When MgO (Fm-3m) is measured, the electron affinity is 1 eV. PBEsol predicts that wurtzite MgO (11-20) (13.2 Å thick layer) has an electron affinity of 2.55 eV.

PET-OMat-S (machine-learned potential) gives CaMgCo4O8 in No. 38 an elastic-constant Debye temperature TD of 608.2 K.

PBE predicts that zinc-blende BN (110) (6.4 Å thick layer) has an ionization energy of 6.53 eV.

LDA gives Ge2Si in No. 31 a unit-cell parameter a of 3.928 angstrom, a unit-cell edge length b of 11.79 angstrom, a unit-cell parameter c of 5.537 angstrom, a density of 4.490 g/cm³, a mean NN distance of 2.392 angstrom and a d_min (non-H atoms only) of 2.382 angstrom.

MACE-MPA-0 (machine-learned potential) gives KLaTi2O6 in No. 121 (remark: without LO-TO splitting) a highest Γ-point phonon frequency of 784 cm-1.

r2SCAN+D4 predicts that a neutral P vacancy in Al3GaP4 in P-43m (32-atom cell, from the pure elements) has an E_form of 4.67 eV.

r2SCAN predicts that ordered Ta0.5Nb0.5P (100) in No. 44 (8.3 Å thick layer) (remark: doubtful: it includes the strain energy of another functional's geometry) has a surface energy γ of 2.89 J/m².

PBE predicts that a tin atom occupying an antimony lattice site (SnSb) in ordered Ga0.5Al0.5As0.5Sb0.5 in No. 25 (-3% (001) epitaxial strain ({001} in tetragonal indexing), dopant fraction 1/8) has a unit-cell parameter a of 4.103 angstrom, a unit-cell edge length b of 4.110 angstrom, a unit-cell parameter c of 6.173 angstrom, an average nearest-neighbor distance at the 4-coordinate dopant site of 2.618 angstrom and a per-atom volume change ΔV/V0 of 0.471 %.